DFT results

Task: estimate the r2SCAN meta-GGA result for an O atom (neighbours Ga at 1.80 Å (which has 3 O), Zn at 2.20 Å (5 O), In at 2.22 Å (5 O), In at 2.40 Å (6 O); 2.51 Å from the defect) at an O vacancy (charge +2; the missing O was bonded to 2 In, 1 Ga and 1 Zn; nearest metals Ga at 2.2 Å, In at 2.3 Å, In at 2.6 Å, Zn at 3.7 Å and Zn at 3.7 Å) in low-density a-InGaZnO4 model with ρ = 5.53 g·cm⁻³ (remark: not checked against measurements; a learned potential made the glass; includes a lasting rearrangement of the glass; without the cell's charged background, about 0.2 eV higher per unit of positive charge; with the core hole its sign may differ).
Answer: O 1s XPS binding energy shift (initial-state approximation) referenced to the mean of all O sites in the defect-free film 0.85 eV and initial-state contribution to the O 1s binding energy shift, referenced to the same atom with no defect present 0.86 eV